First-principles data

As measured, ZrSe2 (P-3m1) has a = 3.79, c = 6.18 Å (CdI2 type) and a density of 5.47 g/cm³. Calculations on 1T-ZrSe₂ (P3̄m1, #164) with r²SCAN+D3(BJ) yield an a of 3.785 Å, a cell length c of 6.170 Å, a ρ of 5.404 g cm⁻³, an avg. NN distance rNN of 2.689 Å and a mean separation ⟨d⟩ between selenium and its 3 closest neighbors of 2.689 Å. With GGA-PBEsol, we obtain for HgAsP (R3m, #160) an a of 3.390 Å, a cell length c of 21.50 Å, a ρ of 7.132 g cm⁻³ and an avg. NN distance rNN of 2.709 Å.